DFT results

According to the study of doping limits (r²SCAN, against HSE06's band edges), ordered In0.5Ga0.5As0.5P0.5 (R3m, no. 160) has a depth of the n-type pinning level below the bottom of the conduction band of -0.71 eV, an EF − EV at the p-type doping limit of -0.72 eV and a lower of the n-type and p-type doping limits of -0.72 eV.
According to the study of doping limits (r²SCAN, against HSE06's band edges), WNa3N3 (Cc, no. 9) has a depth of the n-type pinning level below the bottom of the conduction band of -0.52 eV.